Simulation summary

| Crystal | Symmetry | Method | Result |
|---|---|---|---|
| HfNbSb | Pnma | DFT (r2SCAN) | D(E$_F$) with spin-orbit interaction 0.43 per eV per atom |
| Tl$_2$UZr$_2$Se$_6$ (thallium uranium zirconium selenide) | C2/m | r2SCAN+rVV10 | D(E$_F$) with spin-orbit interaction 0.37 per eV per atom |
| Co$_3$PdPt$_{12}$ intermetallic | P4/mmm | DFT (r2SCAN) | D(E$_F$) with spin-orbit interaction 0.89 per eV per atom |
| YAgSn intermetallic | P6$_3$mc | DFT (r2SCAN) | D(E$_F$) with spin-orbit interaction 0.12 per eV per atom |
| Ca$_4$IrGa intermetallic | C2/c | DFT (r2SCAN) | D(E$_F$) with spin-orbit interaction 0.37 per eV per atom |
| Y$_2$RhPt intermetallic | Fm-3m | DFT (r2SCAN) | D(E$_F$) with spin-orbit interaction 0.46 per eV per atom; E$_{coh}$ (SOC) 5.69 eV per atom |
| Th3P4-type Nd$_3$Te$_4$ | - | r2SCAN+rVV10 | D(E$_F$) with spin-orbit interaction 0.67 per eV per atom |
| Y$_8$GeAs$_3$Te$_4$ | R-3m | r2SCAN+rVV10 | D(E$_F$) with spin-orbit interaction 0.34 per eV per atom |